DFT results

ReF6 + AlH3 → ReHF5 + AlH2F (gas-phase ligand exchange) | ωB97X-D3(BJ) | d(Re–H) of the new bond in the first product: 1.64 angstrom | Mayer bond order of the new Re-H bond in the first product: 0.95 | Hirshfeld partial charge on the Re atom of the first product: 0.83 e | new Al–F bond length in the second product: 1.66 angstrom | Mayer bond index for the Al-F bond formed in the second product: 1.08 | q_Hirshfeld(Al) in product 2: 0.61 e